formula  space group  method  energy of mixing ΔE_mix (reference states: PtS2 and PtSe2, both in space group P-3m1) [meV/atom]
Pt2Se3S  P-3m1  SCAN+rVV10  4.413